Computed values

According to DD-PBE0 on HSE06 geometries, F on O's site next to Hf on Al's site in alpha-Al2O3 [R-3c] (charge +1, spin 1/2, about C1 symmetry, nucleus: Al with 5 O at 1.77 to 2.03 Å, 2.8 Å from the atom with the most spin) (remark: the sign means little, as η is near 1) has a quadrupole coupling constant C$_{Q}$(²⁷Al) of 5.91 MHz.

At the r2SCAN on HSE06 geometries level, Mg on Al's site next to Zn on Al's site in wurtzite AlN [P63mc] (charge -1, spin 1/2, about Cs symmetry, nucleus: Al with 4 N at 1.85 to 1.91 Å, 2.97 Å from the atom with the most spin) shows a quadrupole coupling constant C$_{Q}$(²⁷Al) of -4.09 MHz and a ∫(ρ↑ − ρ↓) dV over the atom's Voronoi cell of -0.004 electrons.